First-principles data

1. GaTlCs2Se6 (Cm): PET-OMat-S (machine-learned potential) E_f -0.5 eV per atom
2. GaZr3 (P6_3/mmc): LDA E_f -0.4 eV per atom
3. TiO2 (Pmmn): MS1 E_f -3.2 eV per atom [experimental value: TiO2 (phase not stated): formation enthalpy -944.7 kJ/mol (298 K)]
4. BaGa2SeSTe2 (Ama2): r2SCAN E_f -1.1 eV per atom
5. NiLaSiN (P4/nmm): LDA E_f -1.3 eV per atom
6. ZrSc2N (Immm): r2SCAN+SOC E_f -1.0 eV per atom
7. Hg2Cd3S2Te3 (R3m): LDA (remark: doubtful: it includes the strain energy of another functional's geometry) E_f -0.3 eV per atom
8. In3GaP3Sb (R3m): r2SCAN E_f -0.3 eV per atom
9. Mg2SiS4 (I-42m): HSE06 E_f -1.2 eV per atom
10. RbYO2 (P63/mmc): LDA (remark: doubtful: it includes the strain energy of another functional's geometry) E_f -3.0 eV per atom
11. CaRhP (P63/mmc): LDA E_f -1.0 eV per atom
12. BeHgS2 (Cm): r2SCAN E_f -0.7 eV per atom
13. InLi5O4 (P2/m): HSE06 E_f -1.9 eV per atom
14. ScSb2Se4Br (C2/m): PBEsol E_f -0.8 eV per atom
15. Pd2TiCa (P4/mmm): MACE-MPA-0 (machine-learned potential) E_f -0.6 eV per atom
16. Zn5HgS3Se3 (P3m1): HSE06 E_f -0.8 eV per atom